Computed values

* ordered Ba<sub>0.5</sub>Sr<sub>0.5</sub>V<sub>2</sub>N<sub>4</sub> (space group P-31m, No. 162): r2SCAN meta-GGA isochoric specific heat at 298 K 0.468 J/(g K)
* ordered Ga<sub>0.875</sub>Al<sub>0.125</sub>Sb (space group F-43m, No. 216): HSE06 with spin–orbit coupling undoped Seebeck coefficient (600 K) -319 μV/K, undoped Seebeck coefficient (900 K) -216 μV/K
* tetragonal BiOCl (space group P4/nmm, No. 129): r²SCAN+rVV10 and r²SCAN mean longitudinal polar phonon 39 meV
* Zn<sub>2</sub>Al<sub>2</sub>S<sub>5</sub> (space group P2<sub>1</sub>, No. 4): r2SCAN meta-GGA vibrational free energy (50 K) 47 meV/atom, vibrational free energy (100 K) 44 meV/atom, vibrational free energy (200 K) 31 meV/atom, vibrational free energy (298 K) 9 meV/atom, vibrational free energy (600 K) -100 meV/atom, vibrational free energy (1000 K) -302 meV/atom
* kesterite Cu<sub>2</sub>ZnSnS<sub>4</sub>: r2SCAN meta-GGA strongest infrared line 248 cm-1, strongest infrared line's intensity 498 km/mol, total infrared intensity 1754 km/mol, highest polar longitudinal frequency 358 cm-1
* ordered Mg<sub>0.5</sub>Zn<sub>0.5</sub>F<sub>2</sub> (space group Pnc2, No. 30), at T = 600 K: r2SCAN meta-GGA lattice thermal conductivity (a) 3.4 W/(m K), lattice thermal conductivity (b) 3.1 W/(m K), lattice thermal conductivity (c) 3.5 W/(m K)
* half-Heusler LiCdAs (space group F-43m): r2SCAN meta-GGA mean static permittivity 19.2, mean polar phonon 29 meV, mean phonon 21 meV
* Mn₂YSi₂ (space group I4/mmm): DFT (PBEsol) resistivity at 300 K (a) 32 μΩ cm, resistivity at 300 K (c) 26 μΩ cm